Computed values

1. O3SnZn (C2/m, no. 12), (100) facet, 10.4 Å thick layer: PBE specific surface energy 0.91 J/m2
2. CuMnSe2 (R-3m, no. 166), (11-20) facet, 7.4 Å thick layer: PET-OMat-S (machine-learned potential) specific surface energy 0.42 J/m2
3. C2WZr (P-6m2, no. 187), (11-20) facet, 4.6 Å thick layer: PBEsol specific surface energy 3.47 J/m2
4. rock salt CTi, (110) facet, 15.3 Å thick layer: PBE specific surface energy 3.60 J/m2 [measured: CTi (Fm-3m): mean surface energy 1.19 J/m² (polycrystal)]
5. Ga-I, (010) facet, 7.7 Å thick layer: PBE specific surface energy 0.72 J/m2 [measured: Ga (Cmce): mean surface energy 0.77 J/m² (293 K)]
6. ZrTiSi4 (P2/c), (001) surface, 8.5 Å film: PBEsol specific surface energy 2.25 J/m2
7. ordered Cd0.75Zn0.25S0.5Se0.5 (R3m, no. 160), (11-20) facet, 8.2 Å thick layer: PET-OMat-S (machine-learned potential) specific surface energy 0.23 J/m2
8. NbP (P-6m2, no. 187), (11-20) facet, 10.0 Å thick layer: PBE specific surface energy 2.33 J/m2
9. AlAsNi2 (Pmn21, no. 31), (100) facet, 5.3 Å thick layer: PBE specific surface energy 1.43 J/m2
10. ordered Cs0.5K0.5Br (R-3m, no. 166), (11-20) facet, 7.5 Å thick layer: PW91 (remark: doubtful: it includes the strain energy of another functional's geometry) specific surface energy 0.18 J/m2
11. ordered Mg0.5Zn0.5S0.5Se0.5 (R3m, no. 160), (11-20) facet, 10.0 Å thick layer: PBEsol specific surface energy 0.47 J/m2
12. ordered Hf0.5Zr0.5N (C2/m, no. 12), (010) facet, 6.4 Å thick layer: r2SCAN (remark: doubtful: it includes the strain energy of another functional's geometry) specific surface energy 2.54 J/m2
13. ordered Hg0.5Zn0.5S (P3m1, no. 156), (11-20) facet, 3.9 Å thick layer: PET-OMat-S+D3(BJ) (machine-learned potential) specific surface energy 0.37 J/m2
14. CuAl2-type NiTa2, (101) facet, 5.8 Å thick layer: PET-OMat-S (machine-learned potential) specific surface energy 2.66 J/m2
15. TiO2(B) (C2/m), (001) surface, 6.3 Å film: PBE specific surface energy 0.38 J/m2 [measured: TiO2 (rutile, P42/mnm): mean surface energy 2.2 J/m² (surface enthalpy)]
16. AlMn2Sb (P21, no. 4), (100) facet, 4.9 Å thick layer: MACE-MPA-0 (machine-learned potential) specific surface energy 0.76 J/m2
17. beta-NiS, (11-20) facet, 9.4 Å thick layer: MACE-MPA-0 (machine-learned potential) specific surface energy 0.50 J/m2
18. η-AuSn4 (Ccce, no. 68), (001) facet, 9.8 Å thick layer: PW91 (remark: doubtful: it includes the strain energy of another functional's geometry) specific surface energy 0.50 J/m2
19. Mo3Ti2 (C2/m, no. 12), (100) facet, 19.0 Å thick layer: LDA (remark: doubtful: it includes the strain energy of another functional's geometry) specific surface energy 2.59 J/m2
20. ordered Mg0.5Zn0.5O (Cm, no. 8), (010) facet, 8.2 Å thick layer: SevenNet-0 (machine-learned potential) specific surface energy 1.13 J/m2
21. stishovite (O2Si) (P42/mnm, no. 136), (110) facet, 15.0 Å thick layer: PBE+D3 (remark: doubtful: it includes the strain energy of another functional's geometry) specific surface energy 1.65 J/m2 [measured: O2Si (phase not stated): mean surface energy 0.287 J/m²]
22. GeSiTi (Fdd2, no. 43), (100) facet, 4.9 Å thick layer: PET-OMAD-S (machine-learned potential) specific surface energy 1.45 J/m2
23. Si4TaTi (Amm2, no. 38), (010) facet, 7.1 Å thick layer: PBE specific surface energy 1.75 J/m2
24. ordered Ge0.5Si0.5O2 (P21, no. 4), (001) facet, 14.3 Å thick layer: PBE+D3 (remark: doubtful: it includes the strain energy of another functional's geometry) specific surface energy 1.46 J/m2
25. Sc2GaN3 (P-3m1), (10-10) surface, 8.1 Å film: PBEsol specific surface energy 2.85 J/m2
26. As3Sn4 (R-3m, no. 166), (10-11) facet, 10.6 Å thick layer: PBE specific surface energy 0.45 J/m2
27. β-Si3N4 (P63/m), (0001) surface, 7.2 Å film: PBE+D3 (remark: doubtful: it includes the strain energy of another functional's geometry) specific surface energy 3.03 J/m2 [measured: Si3N4 (phase not stated): mean surface energy 1.8 J/m² (clean powder)]
28. β-Ga2O3 (C2/m, no. 12), (100) facet, 17.9 Å thick layer: optB88-vdW (remark: doubtful: it includes the strain energy of another functional's geometry) specific surface energy 0.75 J/m2
29. rock salt SbSn, (001) facet, 15.5 Å thick layer: PBEsol (remark: doubtful: it includes the strain energy of another functional's geometry) specific surface energy 0.37 J/m2
30. ordered Ga0.6Al0.4Sb (I-4m2, no. 119), (100) facet, 4.4 Å thick layer: PBE+D3(BJ) (remark: doubtful: it includes the strain energy of another functional's geometry) specific surface energy 0.62 J/m2
31. Ga3PAsSb (P3m1), (11-20) surface, 6.1 Å film: PET-OMat-S (machine-learned potential) specific surface energy 0.51 J/m2
32. MoB (I41/amd), (110) surface, 5.5 Å film: PBE specific surface energy 2.78 J/m2